Computed values

Q: What does r2SCAN+rVV10 give for 4-atom Ru cluster supported on α-cristobalite SiO2(101) with a single-silanol density of 4.9 nm⁻² (remark: this method missed its lab check; reactions weren't searched for, so a lower one may exist)?
A: The energy of the configuration with broken surface bonds relative to the lowest-energy intact one is -0.86 eV.

Task: estimate the r2SCAN+rVV10 result for a 4-atom Pt cluster on CH3-terminated Si(111), with one CH3 per top-layer Si atom (remark: this method missed its lab check; reactions weren't searched for, so a lower one may exist).
Answer: energy of the configuration with broken surface bonds relative to the lowest-energy intact one -2.90 eV